First-principles data

1. hydroxylated (101) face of α-cristobalite SiO₂ with 4.9 OH nm⁻² present as single silanols, band of the O-H stretch of weakly hydrogen-bonded OH bonded to Si (mixed with the O-H stretch of OH bonded to Si; one mode per cell) at the reacting site after the step B-O-H* + HfCl4 → B-O-HfCl3* + HCl (earlier: BCl3 binds at O-H and loses Cl as HCl, then H2O replaces the grafted group's Cl with OH, releasing HCl (twice)), 1.6 nm² per periodic cell: r2SCAN+rVV10 (remark: such values missed their lab check in r2SCAN+rVV10; the product may have lower forms; rough for a hydrogen-bonded group) 0→1 transition wavenumber (Morse oscillator estimate) 3580 1/cm